Calculated properties

Crystal, Space group, Method, Result
Pd4InAl, No. 26, r²SCAN+rVV10, volume 15 Å³/atom
Ti2Ga5Ge, No. 129, r²SCAN, bulk modulus 112 GPa